TiSb2 in I4/mcm, r2SCAN structure | HSE06 + Boltzmann transport with a constant mean free path (remark: the same calculation in r2SCAN missed its lab check) | ordinary RH (B ∥ a, B → 0, 295 K): -84.1 ×10⁻¹⁰ m³/C | low-field ordinary Hall coeff. (295 K, B ∥ c, n-type negative): 32.7 ×10⁻¹⁰ m³/C | ordinary Hall coefficient R0 in the weak-field limit at 295 K, averaged over directions (negative for electron-like carriers): -45.2 ×10⁻¹⁰ m³/C
aqueous species Co(NCS)(H₂O)₅⁺, octahedral, quartet, ligand bound by 1 N; ligand, in any protonation state: thiocyanate | ωB97M-V/SMD//B3LYP-D4 with 12 explicit outer waters | total IAO charge of the explicit outer hydration shell: 0.44 e
amorphous InGaZnO4 (cooled at 3 K/ps), O atom (bonded to 1 Ga and 2 Zn; 1.73 Å from the defect) at interstitial H (charge +1; as a hydroxyl; nearest metals Ga at 2.3 Å, Zn at 2.4 Å, Zn at 2.5 Å, Ga at 2.6 Å and Zn at 3.2 Å) | r²SCAN (remark: not checked against measurements; a learned potential made the glass; without the cell's charged background, about 0.2 eV higher per unit of positive charge; with the core hole its sign may differ) | O 1s XPS binding energy shift (initial-state approximation) referenced to the mean of all O sites in the defect-free film: 0.29 eV | defect-induced initial-state shift in the O 1s binding energy of the same atom: 0.42 eV
gas-phase dissociation Se(vinyl)Cl⁻ → SeCl⁻ + C2H3 | ωB97M-V//ωB97X-D3(BJ) (remark: not checked against measurements) | dissociation energy D_0: 2.25 eV
clean RuAl(110), F atom (in F4W; bonded to W; one of 2 alike) of reacted WF6 (split into F4W (on Al and Ru) and 2 × F (on Al and Ru)), surface coverage 1.00 nm⁻² | PBEsol ΔSCF on r2SCAN+rVV10 geometries (remark: not checked against measurements; other products may be lower) | F 1s binding energy shift relative to F bonded to W in gas-phase WF₆ (work function of the adsorbate-free surface added): -3.81 eV
amorphous GaZnO_x (Ga/Zn = 1/2), O atom (bonded to 1 Ga and 3 Zn; 3.80 Å from the defect) (the higher in coupling of 2 such) at interstitial H (charge +1; as a hydroxyl; nearest metals Ga at 2.4 Å, Zn at 2.5 Å, Zn at 2.5 Å, Zn at 2.6 Å and Zn at 2.8 Å) | HSE06 on r2SCAN geometries (remark: such values missed their lab check; a learned potential made the glass; includes a lasting rearrangement of the glass; the sign means little, as η is near 1) | nuclear quadrupole coupling constant C_Q of ¹⁷O: 3.53 MHz
c-CH₂CH₂CH₂CH₂CH₂CH₂ adsorbed on the Si-terminated h-MoSi₂(101̄1) surface | optB88-vdW//rev-vdW-DF2 (remark: the same calculation in rev-vdW-DF2 missed its lab check on binding energies) | Gibbs adsorption energy within the harmonic approximation at 200 °C and 10 Pa: 0.51 eV | Gibbs adsorption energy within the harmonic approximation at 300 °C and 10 Pa: 0.73 eV | Gibbs adsorption energy within the harmonic approximation at 400 °C and 10 Pa: 0.95 eV
gaseous GaCl2(OMe), name: dichloro(methoxo)gallium | ωB97X-D3(BJ) | minimum Ga–Cl distance between central atom and ligand: 2.107 Å | maximum Ga–Cl distance (central atom to ligand): 2.120 Å | internuclear separation R(Ga–O): 1.757 Å | Cl–Ga–Cl valence angle: 120 deg | minimum Cl-Ga-O angle: 119 deg | max. bond angle Cl-Ga-O: 120 deg
dissociation of Mo(C₆H₆)₂* into Mo(C₆H₆)* and C₆H₆* on the Mo(110) surface precovered with C₆H₆ at 1.1 nm⁻², surface cell area 1.75 nm² | harmonic transition-state theory on RPBE//rev-vdW-DF2 (remark: the barrier may be too high, as the path starts above the reactants' lowest state; a lower path, on which other bonds change too, may exist; the path may rise further; any barrier to entering the layer is left out; only an estimate, as no saddle converged; may be too fast, as any rise to the separated fragments isn't counted) | log10 of the reactive sticking coefficient at 300 °C, neglecting site blocking by the layer: -19.4
gaseous SeH(CF3), name: hydrido(trifluoromethyl)selenium | binary-encounter-Bethe (BEB) theory on Hartree-Fock orbitals with an ωB97M-V threshold (remark: not checked against measurements) | peak total electron-impact ionisation cross-section: 7.92 Å² | electron ionization (EI) cross-section peak energy: 94 eV
monoclinic ZrO₂, N_O defect, charge +2, spin 1/2, on the O site with 3 Zr at a mean 2.09 Å, about C1 symmetry, nucleus: Zr with 7 O at 2.03 to 2.29 Å, 3.12 Å from the atom with the most spin | HSE (remark: the isotropic part is numerically unsure by about 3 MHz; the isotropic part lacks core polarization) | smallest-magnitude principal value of the ⁹¹Zr hyperfine tensor: -14.7 MHz | zirconium-91 principal hyperfine coupling (intermediate in magnitude): -15.2 MHz | largest-magnitude principal value of the ⁹¹Zr hyperfine tensor: -23.9 MHz
gas-phase dissociative electron attachment e⁻ + c-C4H7F → C4H7 (SMILES [CH]1CCC1) + F⁻, parent molecule: fluorocyclobutane | CCSD(T)//ωB97X-D3(BJ) (remark: not checked against measurements) | 0 K thermochemical threshold energy: 1.62 eV